{"formula": "Be2CdZn3Te6", "sg": "P3m1", "case": "+4.5% shear strain between [1-100] and [11-20]", "xc": "HSE06", "theoretical smallest direct gap [eV]": 2.049, "energy relative to the unstrained cell [meV/atom]": 4.955, "shear stress [GPa]": 1.200}
{"formula": "NaICl2", "sg": "C2/c", "case": "-1% biaxial strain in the (001) plane", "xc": "HSE06", "theoretical smallest direct gap [eV]": 2.877, "energy relative to the unstrained cell [meV/atom]": 0.300, "mean in-plane stress, positive in tension [GPa]": -0.150}
{"formula": "C2F6S", "sg": "P2_1/m, no. 11", "case": "at 3 GPa", "xc": "DD-r2SCANH", "theoretical smallest direct gap [eV]": 9.689}
{"formula": "CsInS2", "sg": "C2/c, no. 15", "xc": "DD-r2SCANH+SOC", "theoretical smallest direct gap [eV]": 4.635}